Simulation summary

Task: estimate the DD-PBE0 on HSE06 geometries result for a substitutional Cd impurity at the Ga site neighboring a substitutional O impurity at the P site in GaP (gallium monophosphide) (charge -1, spin 1/2, about C3v symmetry, nucleus: O with 3 Ga at 2.05 Å and 1 Cd at 2.43 Å, part of the defect, 2.05 Å from the atom with the most spin) (remark: this charge is never the stable one; probably depends on the cell's size).
Answer: ¹⁷O isotropic hyperfine coupling constant -386 MHz, axial component of the ¹⁷O hyperfine tensor, (A∥ − A_iso)/2 -1.11 MHz, ¹⁷O quadrupolar coupling constant CQ 3.74 MHz and net spin within the atom's Voronoi cell 0.085 electrons

Task: estimate the DD-PBE0 on HSE06 geometries result for Nb on Zr's site in monoclinic ZrO2 [P21/c] (charge 0, spin 1/2, about C1 symmetry, nucleus: O with 3 Zr at 2.16 to 2.28 Å and 1 Nb at 2.17 Å, 2.17 Å from the atom with the most spin).
Answer: ¹⁷O isotropic hyperfine coupling constant 1.50 MHz, axial component of the ¹⁷O hyperfine tensor, (A∥ − A_iso)/2 -3.74 MHz, ¹⁷O quadrupolar coupling constant CQ -1.12 MHz and net spin within the atom's Voronoi cell 0.033 electrons

Task: estimate the DD-PBE0 on HSE06 geometries result for La on Hf's site next to W on Hf's site in HfZrO4 [Pc] (polar orthorhombic phase, Hf and Zr in alternate (001) planes, charge -2, spin 3/2, about C1 symmetry, nucleus: O with 1 Hf at 2.01 Å and 2 Zr at 2.02 to 2.15 Å, 2.91 Å from the atom with the most spin).
Answer: ¹⁷O isotropic hyperfine coupling constant -6.81 MHz, axial component of the ¹⁷O hyperfine tensor, (A∥ − A_iso)/2 -0.77 MHz, ¹⁷O quadrupolar coupling constant CQ -0.94 MHz and net spin within the atom's Voronoi cell 0.028 electrons

Q: What does DFT-HSE06 give for a substitutional Ti impurity at the Hf site neighboring a Hf-site vacancy in hafnon (hafnium(IV) silicate) (charge -1, spin 1/2, about C1 symmetry, nucleus: O with 1 Si at 1.58 Å and 1 Hf at 2.00 Å, 2.9 Å from the atom with the most spin) (remark: this charge is never the stable one)?
A: The ¹⁷O isotropic hyperfine coupling constant is -3.85 MHz, the axial component of the ¹⁷O hyperfine tensor, (A∥ − A_iso)/2 is -4.26 MHz, the ¹⁷O quadrupolar coupling constant CQ is -3.94 MHz, the asymmetry of the EFG tensor is 0.55, the net spin within the atom's Voronoi cell is 0.022 electrons and the net s-electron spin within the atom's projector augmented-wave sphere is 0.001 electrons.

Q: What does DD-PBE0 on HSE06 geometries give for Si on Al's site next to Si on Al's site in alpha-Al2O3 [R-3c] (charge +1, spin 1/2, about C1 symmetry, nucleus: O with 1 Si at 1.70 Å and 2 Al at 1.85 to 1.96 Å, 2.45 Å from the atom with the most spin) (remark: this charge is never the stable one)?
A: The ¹⁷O isotropic hyperfine coupling constant is -113 MHz, the axial component of the ¹⁷O hyperfine tensor, (A∥ − A_iso)/2 is -10.1 MHz and the net spin within the atom's Voronoi cell is 0.085 electrons.

Q: What does r²SCAN on HSE06 geometries give for a substitutional Mg impurity at the Hf site neighboring a substitutional N impurity at the O site in monoclinic hafnium(IV) oxide [P21/c] (charge 0, spin 1/2, on the O site with 3 Hf at a mean 2.08 Å, about C1 symmetry, nucleus: O with 1 N at 1.37 Å, 1 Mg at 2.16 Å and 1 Hf at 2.19 Å, 1.37 Å from the atom with the most spin) (remark: in a test radical the isotropic part was over 25% off the all-electron value)?
A: The ¹⁷O isotropic hyperfine coupling constant is -31.2 MHz and the axial component of the ¹⁷O hyperfine tensor, (A∥ − A_iso)/2 is -31.9 MHz.

Task: estimate the PBEsol on HSE06 geometries result for N on O's site next to Si on Y's site in cubic Y2O3 [Ia-3] (charge +3, spin 1/2, on the Y site with 6 O at a mean 2.28 Å, about C1 symmetry, nucleus: O with 3 Y at 2.17 to 2.19 Å, 2.99 Å from the atom with the most spin).
Answer: ¹⁷O isotropic hyperfine coupling constant -5.85 MHz, axial component of the ¹⁷O hyperfine tensor, (A∥ − A_iso)/2 -5.99 MHz, ¹⁷O quadrupolar coupling constant CQ 1.09 MHz and net spin within the atom's Voronoi cell 0.039 electrons

Q: What does DD-PBE0 on HSE06 geometries give for a substitutional Ga impurity at the Si site neighboring a substitutional Ge impurity at the Si site in α-quartz silicon(IV) oxide (charge +1, spin 1, about C1 symmetry, nucleus: O with 2 Si at 1.59 to 1.64 Å, 4.88 Å from the atom with the most spin)?
A: The ¹⁷O isotropic hyperfine coupling constant is -1.81 MHz, the axial component of the ¹⁷O hyperfine tensor, (A∥ − A_iso)/2 is -4.45 MHz, the ¹⁷O quadrupolar coupling constant CQ is -5.28 MHz and the net spin within the atom's Voronoi cell is 0.044 electrons.

Q: What does DFT-HSE06 give for a substitutional Tc impurity at the Ti site in tetragonal strontium titanium trioxide (charge -1, spin 1, about C2h symmetry, nucleus: O with 2 Ti at 1.91 to 2.00 Å and 2 Sr at 2.65 to 2.71 Å, 4.42 Å from the atom with the most spin, mean of 4 alike) (remark: some of the distortion may be the host's own)?
A: The ¹⁷O isotropic hyperfine coupling constant is -0.57 MHz, the axial component of the ¹⁷O hyperfine tensor, (A∥ − A_iso)/2 is -0.35 MHz, the ¹⁷O quadrupolar coupling constant CQ is -1.09 MHz, the asymmetry of the EFG tensor is 0.06, the net spin within the atom's Voronoi cell is 0.002 electrons and the p-projected spin magnetization within the atom's PAW sphere is 0.004 electrons.

Q: What does PBEsol on HSE06 geometries give for a substitutional Os impurity at the Ti site in rutile (titanium(IV) oxide) (charge 0, spin 1, about D2h symmetry, nucleus: O with 1 Os at 1.95 Å and 2 Ti at 2.00 Å, 1.95 Å from the atom with the most spin, mean of 2 alike)?
A: The ¹⁷O isotropic hyperfine coupling constant is 1.31 MHz, the axial component of the ¹⁷O hyperfine tensor, (A∥ − A_iso)/2 is 4.15 MHz, the ¹⁷O quadrupolar coupling constant CQ is -2.88 MHz and the net spin within the atom's Voronoi cell is 0.123 electrons.

Q: What does PBEsol on HSE06 geometries give for a substitutional Pd impurity at the Ga site in β-gallium sesquioxide [C2/m] (charge -1, spin 1, on the Ga site with 6 O at a mean 2.00 Å, about Cs symmetry, nucleus: O with 3 Ga at 1.84 to 2.03 Å and 1 Pd at 2.17 Å, 2.17 Å from the atom with the most spin, mean of 3 alike)?
A: The ¹⁷O isotropic hyperfine coupling constant is -31.6 MHz, the axial component of the ¹⁷O hyperfine tensor, (A∥ − A_iso)/2 is -8.12 MHz, the ¹⁷O quadrupolar coupling constant CQ is -2.64 MHz and the net spin within the atom's Voronoi cell is 0.099 electrons.

Q: What does PBEsol on HSE06 geometries give for Cu on Ge's site in rutile GeO2 [P42/mnm] (charge 0, spin 3/2, about Cs symmetry, nucleus: O with 2 Ge at 1.84 to 1.86 Å and 1 Cu at 1.90 Å, 1.9 Å from the atom with the most spin) (remark: not a gapped ground state in this method)?
A: The ¹⁷O isotropic hyperfine coupling constant is -18.3 MHz, the axial component of the ¹⁷O hyperfine tensor, (A∥ − A_iso)/2 is -6.69 MHz, the ¹⁷O quadrupolar coupling constant CQ is 7.27 MHz and the net spin within the atom's Voronoi cell is 0.167 electrons.

Task: estimate the r²SCAN on HSE06 geometries result for a substitutional Ir impurity at the In site in bixbyite diindium trioxide [Ia-3] (charge +3, spin 3/2, on the In site with 6 O at a mean 2.18 Å, about S6 symmetry, nucleus: O with 1 Ir at 1.93 Å and 3 In at 2.27 to 2.38 Å, 1.93 Å from the atom with the most spin, mean of 6 alike) (remark: in a test radical the isotropic part was over 25% off the all-electron value).
Answer: ¹⁷O isotropic hyperfine coupling constant -7.13 MHz and axial component of the ¹⁷O hyperfine tensor, (A∥ − A_iso)/2 4.49 MHz

Q: What does DFT-HSE06 give for a substitutional Ga impurity at the Mg site neighboring a substitutional Ga impurity at the Mg site in MgO (magnesium monoxide) (charge +1, spin 1/2, about C2v symmetry, nucleus: O with 1 Ga at 2.03 Å and 5 Mg at 2.12 to 2.20 Å, 3.67 Å from the atom with the most spin, mean of 2 alike) (remark: this charge is never the stable one)?
A: The ¹⁷O isotropic hyperfine coupling constant is -9.65 MHz, the axial component of the ¹⁷O hyperfine tensor, (A∥ − A_iso)/2 is -0.37 MHz, the ¹⁷O quadrupolar coupling constant CQ is -2.51 MHz, the asymmetry of the EFG tensor is 0.02, the net spin within the atom's Voronoi cell is 0.002 electrons and the net s-electron spin within the atom's projector augmented-wave sphere is 0.001 electrons.

Task: estimate the PBEsol on HSE06 geometries result for a substitutional Cu impurity at the Zn site neighboring a substitutional Li impurity at the Zn site in ZnO (zinc monoxide) (charge -1, spin 1/2, about Cs symmetry, nucleus: O with 1 Cu at 1.86 Å, 2 Zn at 1.94 Å and 1 Li at 2.03 Å, 1.86 Å from the atom with the most spin).
Answer: ¹⁷O isotropic hyperfine coupling constant -20.6 MHz, axial component of the ¹⁷O hyperfine tensor, (A∥ − A_iso)/2 -27.2 MHz, ¹⁷O quadrupolar coupling constant CQ 3.43 MHz and net spin within the atom's Voronoi cell 0.172 electrons

Q: What does DD-PBE0 on HSE06 geometries give for Cr on La's site in hexagonal La2O3 [P-3m1] (charge 0, spin 3/2, about Cs symmetry, nucleus: O with 1 Cr at 1.93 Å and 3 La at 2.46 to 2.56 Å, 1.93 Å from the atom with the most spin, mean of 2 alike)?
A: The ¹⁷O isotropic hyperfine coupling constant is -1.34 MHz, the axial component of the ¹⁷O hyperfine tensor, (A∥ − A_iso)/2 is 3.36 MHz, the ¹⁷O quadrupolar coupling constant CQ is -2.53 MHz and the net spin within the atom's Voronoi cell is 0.050 electrons.

Task: estimate the DFT-HSE06 result for a substitutional O impurity at the N site neighboring a B-site vacancy in c-boron nitride (charge +1, spin 3/2, about C3v symmetry, nucleus: O with 3 B at 1.55 Å, part of the defect, 2.81 Å from the atom with the most spin) (remark: a state with opposed spins is lower; not HSE06's ground state).
Answer: ¹⁷O isotropic hyperfine coupling constant -9.14 MHz, axial component of the ¹⁷O hyperfine tensor, (A∥ − A_iso)/2 -3.15 MHz, ¹⁷O quadrupolar coupling constant CQ 6.34 MHz, asymmetry of the EFG tensor 0.00, net spin within the atom's Voronoi cell 0.057 electrons and net s-electron spin within the atom's projector augmented-wave sphere 0.004 electrons

Q: What does DD-PBE0 on HSE06 geometries give for a substitutional F impurity at the O site neighboring a N antisite on the O site in sinoite (disilicon dinitride oxide) (charge +1, spin 1/2, about Cs symmetry, nucleus: O with 2 Si at 1.62 to 1.63 Å, 5.18 Å from the atom with the most spin, mean of 2 alike)?
A: The ¹⁷O isotropic hyperfine coupling constant is -2.01 MHz, the axial component of the ¹⁷O hyperfine tensor, (A∥ − A_iso)/2 is -0.35 MHz, the ¹⁷O quadrupolar coupling constant CQ is -5.28 MHz and the net spin within the atom's Voronoi cell is 0.002 electrons.